Computed values

crystal; space group; system; method; remark; result; measured
rock-salt CdS; Fm-3m; -4.5% biaxial strain in the (110) plane, other dimensions held; HSE; -; "calculated smallest direct gap 3.201 eV; ΔE vs. the undeformed cell 56.80 meV atom⁻¹; mean in-plane stress σ_∥ (positive = tensile) -10.67 GPa"; unstrained CdS (P63mc): band gap = 2.42 eV (bulk)
Mg2HgS2Te; P3m1, no. 156; -; HSE; -; calculated smallest direct gap 0.388 eV; -
Se2S; P1, no. 1; -; r2SCAN+D3(BJ); -; calculated smallest direct gap 1.550 eV; -
PdCsO6Br; P312, no. 149; +1.5% biaxial strain in the (11-20) plane; HSE; -; "calculated smallest direct gap 3.209 eV; ΔE vs. the undeformed cell 2.054 meV atom⁻¹; mean in-plane stress σ_∥ (positive = tensile) 1.561 GPa"; -
Li10GeP2S12; P42mc; -; HSE12s; -; "calculated smallest direct gap 3.314 eV; hole effective mass (harmonic mean over directions) 2.600 m_0"; -
Hg2PbSTe2; Imm2, no. 44; on the lattice of PbCd2STe2; GGA-PBEsol; -; calculated smallest direct gap 0.676 eV; -
Zr2Sn3SSe9; P3m1, no. 156; -; LDA; doubtful: the gap is so narrow that the bands may be crossed or inverted; calculated smallest direct gap 0.810 eV; -
C6H12N2O8; P-1, no. 2; at 6 GPa; LDA; -; calculated smallest direct gap 3.435 eV; -
TiSi2O6; C2, no. 5; +3.6% uniaxial strain along [010]; GW (G0W0@PBE); -; calculated smallest direct gap 7.382 eV; -
carbon bisulfide; Pbcn, no. 60; at 0.5 GPa; LDA; -; calculated smallest direct gap 2.799 eV; -
Ba4SSe3; Cmmm; -; M06-SX; -; "calculated smallest direct gap 2.968 eV; hole effective mass (harmonic mean over directions) 0.510 m_0"; -
HfBi2CaO6; P-6m2, no. 187; -; Hartree-Fock; -; calculated smallest direct gap 8.206 eV; -
C8H8Br4; P21/c; +0.75% biaxial strain in the (001) plane; r2SCAN+D3(BJ); -; calculated smallest direct gap 3.581 eV; -
NS3F; Pc, no. 7; -; GLLB-SC; -; calculated smallest direct gap 3.599 eV; -
C5FeO5; C2/c, no. 15; -; HSE06+D3; -; calculated smallest direct gap 4.937 eV; -
Sn4CdSe5; I4/m, no. 87; -; HSE; -; calculated smallest direct gap 0.517 eV; -
Cd3Sn3SSe5; P3m1, no. 156; on the lattice of Pb3Cd3SSe5; MGGAC; -; calculated smallest direct gap 1.097 eV; -
ordered Ge1.5Si1.5N4; R3, no. 146; +1.5% uniaxial strain along [0001]; HSE; -; "calculated smallest direct gap 4.780 eV; ΔE vs. the undeformed cell 3.122 meV atom⁻¹; σ (uniaxial, tension positive) 6.687 GPa"; -
CsYbF3; Pm-3m; -; HSE; 4f levels left out; "calculated smallest direct gap 9.473 eV; median of the energy distribution of optical transitions 15.94 eV"; -
Bi2AuCuSr4; P4/mmm, no. 123; -; HSE; -; calculated smallest direct gap 0.183 eV; -
Ca6SO2Cl6; P-31m; -; DD-RSH-CAM; -; calculated smallest direct gap 7.114 eV; -
Ca4Cd2As2BiSb; Cm, no. 8; -; HSE; -; calculated smallest direct gap 1.110 eV; -
C10H4Cl2N4Te4; P21/c; -; optB86b-vdW; -; calculated smallest direct gap 0.954 eV; -
C4Br4S3; P-1, no. 2; -0.75% biaxial strain in the (010) plane; DSH; -; calculated smallest direct gap 4.018 eV; -
CaBa2As2; Cmc21, no. 36; -; HSE; -; calculated smallest direct gap 1.630 eV; -
C10H7N3; P-1, no. 2; +2.4% biaxial strain in the (010) plane, other dimensions held; HSE12s; -; calculated smallest direct gap 3.151 eV; -
ilmenite-type magnesium metasilicate; -; +3% biaxial strain in the (11-20) plane; r²SCAN; -; calculated smallest direct gap 6.550 eV; unstrained MgSiO3 (enstatite, Pbca): band gap = 8.8 eV (300 K, normal-incidence specular reflectance)
Ga4NP2As; Pmm2, no. 25; -; HSE; doubtful; calculated smallest direct gap 0.426 eV; -
Ca3Al3Sn2SbO14; P321; -; r2SCAN0; -; calculated smallest direct gap 5.563 eV; -
ScRbS2; P63/mmc, no. 194; -; mTASK; -; calculated smallest direct gap 3.850 eV; -
Cd3ZnS3Te; P3m1; at 3 GPa; HSE; -; calculated smallest direct gap 0.668 eV; -
MoSr3O6; P21/c, no. 14; +2% biaxial strain in the (100) plane; r²SCAN; -; calculated smallest direct gap 2.803 eV; -